transition state of the gas-phase ligand exchange Ir(acac)(CO)2 + GeH4 → IrH(CO)2 + GeH3OC(CH3)(CHC(CH3)(O)), singlet path; acac: acetylacetonate; ωB97X-D3(BJ); Ir-O distance (breaking bond) 2.10 Å; Ir-O Mayer bond order (breaking bond) 0.37; Ge-H distance (breaking bond) 1.81 Å; Ge-H Mayer bond order (breaking bond) 0.40; Ir-H distance (forming bond) 1.71 Å; Ir-H Mayer bond order (forming bond) 0.48
the gas-phase protolysis Ir(OH)2F4 + H2O → Ir(OH)3F3 + HF; ωB97X-D3(BJ); Ir-O distance (new bond in the first product) 1.87 Å; Ir-O Mayer bond order (new bond in the first product) 1.14; Hirshfeld charge on the Ir in the first product 0.76 e; H-F distance (new bond in the second product) 0.93 Å; H-F Mayer bond order (new bond in the second product) 0.97